Q: What does LDA give for layered hexagonal phase of GaN containing lithium at 12.5% and tantalum at 12.5% of the cation sites, constrained to stay flat (stress-free, one quasi-random Ga36Li6Ta6N48 cell) (remark: not checked against measurements)?
A: The lattice constant a is 3.327 Å and the lattice constant c is 4.601 Å.

Q: What does HSE give for polar Pca2₁ HfO$_2$ with cation-site fractions of 6.25% Y and 3.12% W (stress-free, one quasi-random Hf29Y2WO64 cell) (remark: not checked against measurements)?
A: The lattice constant a is 5.259 Å, the lattice constant b is 5.049 Å and the lattice constant c is 5.076 Å.

Q: What does r²SCAN give for AlN with 6.25% cation-site Hf doping compensated by 2.08% cation-site vacancies in the layered-hexagonal (h-BN-type) phase, layers held planar (clamped to the wurtzite phase's (0001) plane at +3% biaxial strain, one quasi-random Al44Hf3N48 cell) (remark: not checked against measurements)?
A: The lattice constant a is 3.236 Å and the lattice constant c is 4.333 Å.

Task: estimate the LDA result for Sr$_4$Ti$_3$O$_{10}$ in the Ruddlesden-Popper structure ((001) film clamped to the lattice of LaNiO3, space group Cmce, the ideal Ruddlesden-Popper cell's axes a ≤ b) (remark: not checked against measurements; the Ruddlesden-Popper cell can't hold tilts that may lower it).
Answer: lattice constant a 3.759 Å, lattice constant b 3.759 Å, lattice constant c 28.349 Å, volume per formula unit 200.26 Å³ and mean bond angle at the anions that join octahedra 168.8 degrees

Q: What does GGA-PBEsol give for layered hexagonal phase of AlN containing beryllium at 16.7% and germanium at 16.7% of the cation sites, constrained to stay flat (stress-free, one quasi-random Al32Be8Ge8N48 cell) (remark: not checked against measurements)?
A: The lattice constant a is 3.228 Å and the lattice constant c is 4.288 Å.

Task: estimate the r²SCAN+rVV10 result for defective BaTiO$_3$ in the perovskite structure with 1 O vacancy and 1 Ti-site Zn per 8 f.u. (lowest arrangement found, stress-free, space group Cm, pseudocubic axes a ≤ b ≤ c) (remark: not checked against measurements).
Answer: lattice constant a 3.989 Å, lattice constant b 3.989 Å, lattice constant c 4.047 Å, volume per formula unit 64.40 Å³, mean bond angle at the anions that join octahedra 172.7 degrees and largest deviation of a cell angle from 90° 0.1 degrees

Task: estimate the r²SCAN result for rock salt Al0.67Sc0.33N with Mg on 8.33% of the cation sites and Si on 8.33% of the cation sites (stress-free, one quasi-random Al24Sc16Si4Mg4N48 cell) (remark: not checked against measurements).
Answer: lattice constant a 4.229 Å

Task: estimate the GGA-PBEsol result for B3-type Al$_{0.75}$Sc$_{0.25}$N with cation-site occupancies of 8.33% Mg and 8.33% Si (stress-free, one quasi-random Al28Sc12Si4Mg4N48 cell) (remark: not checked against measurements).
Answer: lattice constant a 4.503 Å

Task: estimate the LDA result for ZrO$_2$ (Pca2₁) doped with Sn at 6.25% of the cation sublattice ((001) film at +2% biaxial strain, one quasi-random Zr30Sn2O64 cell) (remark: not checked against measurements).
Answer: lattice constant a 5.321 Å, lattice constant b 5.114 Å and lattice constant c 4.973 Å

Task: estimate the GGA-PBEsol result for a perovskite-type SrTiO$_3$/SrHfO$_3$ superlattice with (001) interfaces (3 and 1 cation planes in turn, stress-free, space group Pc, pseudocubic axes a ≤ b) (remark: not checked against measurements; its symmetry isn't settled).
Answer: lattice constant a 3.945 Å, lattice constant b 3.945 Å, lattice constant c 3.934 Å, volume per formula unit 61.21 Å³, mean bond angle at the anions that join octahedra 166.5 degrees and largest deviation of a cell angle from 90° 0.1 degrees

Task: estimate the r²SCAN result for layered hexagonal phase of ZnO containing lithium at 8.33% and boron at 8.33% of the cation sites, constrained to stay flat (stress-free, one quasi-random Zn40Li4B4O48 cell) (remark: not checked against measurements).
Answer: lattice constant a 3.351 Å and lattice constant c 4.533 Å

Q: What does r²SCAN+rVV10 give for (Li, P)-codoped AlN in the rocksalt structure (12.5% and 12.5% of cation sites, respectively) (stress-free, one quasi-random Al36Li6P6N48 cell) (remark: not checked against measurements)?
A: The lattice constant a is 4.032 Å.

Task: estimate the LDA result for zinc blende Zn$_{0.67}$Mg$_{0.33}$O doped with Hf on 4.17% of cation sites, charge-compensated by cation vacancies on 4.17% of cation sites (stress-free, one quasi-random Zn28Mg16Hf2O48 cell) (remark: not checked against measurements).
Answer: lattice constant a 4.496 Å